Simulation summary

When an O atom (bonded to 1 In and 3 Zn; 2.42 Å from the defect) at an O vacancy (charge 0; the missing O was bonded to 2 In and 1 Zn; nearest metals In at 1.8 Å, In at 1.8 Å, Zn at 2.9 Å, Zn at 3.4 Å and Ga at 3.6 Å) in amorphous InGaZnO4 is calculated with DFT-r2SCAN (remark: such values missed their lab check; a learned potential made the glass; the sign means little, as η is near 1), the oxygen-17 quadrupolar coupling C_Q is -2.54 MHz and the electric-field-gradient (EFG) asymmetry η is 0.98.